{"compound": "Cd4ZnSeTe4(100) slab", "space_group": "#119", "system": "9.0 Å thick layer", "method": "HSE06", "surface energy [J/m2]": 0.24}
{"compound": "TaNbWMo", "space_group": "F-43m", "system": "(110) surface, 6.8 Å film", "method": "PBEsol", "surface energy [J/m2]": 3.08}